Si–O bond cleavage in Si(OH)F2-OH by H3PO4 with H3O⁺ in aqueous solution, 3 further explicit waters, etchant at 1 mol/L, its parts already together, associative path by ωB97M-V/SMD//B3LYP-D4 (remark: this method missed its lab check) -> Gibbs energy ΔG of the post-reactive complex relative to the reactants at infinite separation (25 °C) 31.2 kJ mol⁻¹
the aqueous cleavage of the Si-O bond of Si(OSiH3)3-OH (a cluster model of SiO2) by HO2⁻ (keeping its O-O bond), 3 further explicit waters, etchant at 1 mol/L, associative path by ωB97M-V/SMD//B3LYP-D4 (remark: this method missed its lab check) -> Gibbs energy ΔG of the post-reactive complex relative to the reactants at infinite separation (25 °C) 15.8 kJ mol⁻¹
breaking of the Sc-O bond by HCl(aq) in scandium silicate modeled as the cluster Sc(OH)2(H2O)-OSi(OH)3, 3 further explicit waters, etchant at 1 mol/L, its parts already together, a path on which the metal first binds the new group by r2SCAN-D4/SMD//B3LYP-D4 (remark: this method missed its lab check; includes the metal's uptake of water; the metal may hold too few waters; forms with a further bridge, which can be much lower, were left out) -> Gibbs energy ΔG of the post-reactive complex relative to the reactants at infinite separation (25 °C) -69.4 kJ mol⁻¹
the aqueous cleavage of the Ge-Si bond of Ge(SiH3)(OH)F-SiH3 (a cluster model of SiGe) by OH⁻, 3 further explicit waters, etchant at 1 mol/L, associative path by LC-ωPBE-D3(BJ)/SMD//B3LYP-D4 (remark: this method missed its lab check) -> Gibbs energy ΔG of the post-reactive complex relative to the reactants at infinite separation (25 °C) -41.9 kJ mol⁻¹
aqueous Si-Ge scission with HF as the etching species (Si(OH)3-Ge(SiH3)3 cluster for SiGe), 3 further explicit waters, etchant at 1 mol/L, associative path by LC-ωPBE-D3(BJ)/SMD//B3LYP-D4 (remark: this method missed its lab check) -> Gibbs energy ΔG of the post-reactive complex relative to the reactants at infinite separation (25 °C) -79.2 kJ mol⁻¹
the aqueous cleavage of the Ge-O bond of GeF3-OSi(OH)3 (a cluster model of a silicate of Ge) by HF, 3 further explicit waters, etchant at 1 mol/L, associative path by r2SCAN-D4/SMD//B3LYP-D4 (remark: this method missed its lab check) -> Gibbs energy ΔG of the post-reactive complex relative to the reactants at infinite separation (25 °C) -58.2 kJ mol⁻¹
aqueous etch step in which acetic acid breaks the Si-O bond of the SiO2 model cluster SiF3-OSi(OH)3, 3 further explicit waters, etchant at 1 mol/L, associative path by ωB97M-V/C-PCM//B3LYP-D4 (remark: this method missed its lab check) -> Gibbs energy ΔG of the post-reactive complex relative to the reactants at infinite separation (25 °C) 39.8 kJ mol⁻¹
SiH2(SiH2)4 + OH⁻ reaction in water (Si-Si cleavage at SiH2-SiH2, ring cluster model of a-Si), 3 further explicit waters, etchant at 1 mol/L, associative path by DLPNO-CCSD(T)/CBS//B3LYP-D4 plus ωB97M-V/SMD solvation (remark: this method missed its lab check) -> Gibbs energy ΔG of the post-reactive complex relative to the reactants at infinite separation (25 °C) -80.1 kJ mol⁻¹
hydrolysis of the Ge–O bond in the GeO2 cluster model Ge(OH)3-OGe(OH)3 by H2O in aqueous solution, 6 further explicit waters, in pure water, associative path by ωB97M-V/C-PCM//B3LYP-D4 (remark: this method missed its lab check) -> Gibbs energy ΔG of the post-reactive complex relative to the reactants at infinite separation (25 °C) 16.1 kJ mol⁻¹
the aqueous cleavage of the Zr-O bond of Zr(OH)F2-OZr(OH)3 (a cluster model of ZrO2) by HF with H3O⁺, 3 further explicit waters, etchant at 1 mol/L, its parts already together, a path on which the metal first binds the new group by ωB97M-V/SMD//B3LYP-D4 (remark: this method missed its lab check; includes the metal's uptake of water; the metal may hold too few waters; forms with a further bridge, which can be much lower, were left out) -> Gibbs energy ΔG of the post-reactive complex relative to the reactants at infinite separation (25 °C) -167.8 kJ mol⁻¹
aqueous cleavage of the Si-Si bond of Si(NH2)3-SiH3 (a cluster model of silicon-rich nitride) by F⁻, 3 further explicit waters, etchant at 1 mol/L, associative path by DLPNO-CCSD(T)/CBS//B3LYP-D4 plus ωB97M-V/SMD solvation (remark: this method missed its lab check) -> Gibbs energy ΔG of the post-reactive complex relative to the reactants at infinite separation (25 °C) -65.8 kJ mol⁻¹
joint HF–HCl attack on the Si-O bond of Si(OH)F2-OH in water, 3 further explicit waters, etchant at 1 mol/L, its parts already together, associative path by LC-ωPBE-D3(BJ)/SMD//B3LYP-D4 (remark: this method missed its lab check) -> Gibbs energy ΔG of the post-reactive complex relative to the reactants at infinite separation (25 °C) 8.3 kJ mol⁻¹
aqueous Si-O scission with HF as the etching species (SiF3-OSiH3 cluster for SiO2), 4 further explicit waters, etchant at 1 mol/L, associative path by ωB97M-V/C-PCM//B3LYP-D4 (remark: this method missed its lab check) -> Gibbs energy ΔG of the post-reactive complex relative to the reactants at infinite separation (25 °C) 9.6 kJ mol⁻¹